1. gadolinium titanium niobium oxide GdTiNbO6 in Pna21: r2SCAN bulk modulus 185 GPa